Al3GaAs2Sb2 (Cm, no. 8) by r2SCAN => bulk modulus 63 GPa
InBi (P-6m2), (11-20) surface, 5.1 Å film by AM05 (remark: doubtful) => density of states within about 0.2 eV of the Fermi level 0.545 states/eV per atom
CrMo4V8 (C2/m, no. 12), (001) slab, slab thickness = 9.1 Å by r2SCAN => calculated band gap 0.0 eV
Sr2Zn3Al4Si (P-4m2), neutral Zn interstitial, 30-atom cell by HISS => density of states within about 0.4 eV of the Fermi level 0.240 states/eV per atom
CoGe2 (I4/mcm, no. 140), (101) slab, slab thickness = 9.4 Å by LDA (remark: doubtful: it includes the strain energy of another functional's geometry) => surface energy 1.3 J/m2
NpAsS (P4/nmm, no. 129), (100) slab, slab thickness = 3.8 Å by HSE06 => largest spin moment on one atom 3.483 μB
Ag2Gd (I4/mmm, no. 139), (001) slab, slab thickness = 13.9 Å by PBEsol => density of states within about 0.2 eV of the Fermi level 1.054 states/eV per atom, spin polarisation near the Fermi level -34.41 %, largest spin moment on one atom 7.065 μB
BiSc2Y2Te3 (Cmmm, no. 65) by PBEsol => density of states within about 0.4 eV of the Fermi level 0.614 states/eV per atom, shear modulus (Hill average) 30.02 GPa, Young's modulus (Hill average) 78.29 GPa, highest zone-centre vibration of the computed cell 194.5 cm⁻¹, energy of mixing from Sc4BiTe3 and Y4BiTe3 in the Cmmm structure 23.18 meV/atom, Poisson's ratio (Hill average) 0.304
ZrMnCu2S4 (Fmm2, no. 42), Fe_Mn, substituted fraction x = 1/4 by HSE06 (remark: doubtful) => calculated widest gap near the Fermi level 2.229 eV
Al5As3PSb (Cm, no. 8) by PBEsol => bulk modulus 70 GPa
stannite SnFeCu2S4, (100) slab, slab thickness = 13.5 Å by MACE-MPA-0 (machine-learned potential) (remark: not the ground state) => surface energy 0.6 J/m2
PdLi2TeO6 (R3, no. 146), As_Te, substituted fraction x = 1/4 by DD-r²SCANH => calculated widest gap near the Fermi level 2.911 eV, calculated gap between filled and empty levels 0.922 eV, net spin moment of the cell 1 μB, largest spin moment on one atom 0.130 μB
Zr3Zn4Se (I4/mcm), S substituting for Se, 1 in 4 by r²SCAN+SOC => density of states within about 0.4 eV of the Fermi level 0.471 states/eV per atom
Sc4TiO4Se4 (C2/m), (001) surface, 16.2 Å film by r2SCAN => work function 5.1 eV
In2Sb2Se3Te3 (P1, no. 1), free-standing 2D crystal, 2-layer stack by LDA (remark: doubtful) => work function 5.3 eV
Ga2Al6N7P (P3m1), Pb substituting for Al (site 6 of 6), 1 in 18 by HISS => density of states within about 0.4 eV of the Fermi level 0.053 states/eV per atom
Au2CaBa (P4/mmm, no. 123) by PBEsol => bulk modulus 47 GPa
Ba2SrAg (R3m) by HSE06 (remark: doubtful: it includes the strain energy of another functional's geometry) => energy of formation -0.1 eV/atom
layered RhLiO2, (11-20) slab, slab thickness = 9.1 Å by LDA => work function 4.7 eV
GaCd2CuS4 (Cm, no. 8) by HISS => calculated widest gap near the Fermi level 1.622 eV, calculated gap between filled and empty levels 1.622 eV
Ir6CrV (P-6m2, no. 187), Va_Ir[0] (site 1 of 2), relative to the pure elements, supercell of 24 atoms by LDA (remark: doubtful: it includes the strain energy of another functional's geometry) => defect formation energy 3.7 eV
Sr2PbO4-type SnCd2O4, Pt_Cd, substituted fraction x = 1/8 by r2SCAN => calculated widest gap near the Fermi level 0.603 eV, calculated gap between filled and empty levels 0.603 eV
Ta4BaO6 (P4/mmm, no. 123), Zr_Ba, substituted fraction x = 1/4 by GAM (remark: doubtful: it includes the strain energy of another functional's geometry) => substitution energy 4.4 eV
IrLi2Si3 (P63/mmc, no. 194), (10-10) slab, slab thickness = 12.9 Å by r2SCAN => surface energy 1.0 J/m2
α-P3N5 (C2/c, no. 15), S_N (site 3 of 3), substituted fraction x = 1/30 by LDA => net spin moment of the cell 1 μB, largest spin moment on one atom 0.166 μB
CsK2OsO4 (I-4m2), (100) surface, 9.6 Å film by PBEsol => density of states within about 0.2 eV of the Fermi level 0.619 states/eV per atom, spin polarisation near the Fermi level 97.67 %, largest spin moment on one atom 0.589 μB
BaMg2Ag4Zn (R-3m), (11-20) surface, 11.5 Å film by r²SCAN+SOC => calculated band gap 0.0 eV
W3Ta4 (R-3m, no. 166), Nb_Ta (next to 5 Ta and 3 W), substituted fraction x = 1/16 by HSE06 => substitution energy 0.0 eV
L12 Ir3Ti (Pm-3m, no. 221), (111) slab, slab thickness = 6.6 Å by HSE06 => calculated band gap 0.0 eV
Pt2S2SeTe (P2/m, no. 10), Va_Te[0], 24-atom simulation cell by r2SCAN => density of states within about 0.4 eV of the Fermi level 0.236 states/eV per atom
PbVO3Cl (Pnma), (001) surface, 7.1 Å film by HSE06 => surface energy 0.2 J/m2
ScZr4In5 (P4/mmm), neutral In vacancy (site 2 of 3), 40-atom cell by r2SCAN => mean outward shift of the defect site's first shell of neighbours -0.040 Å, largest shift of a host atom 0.114 Å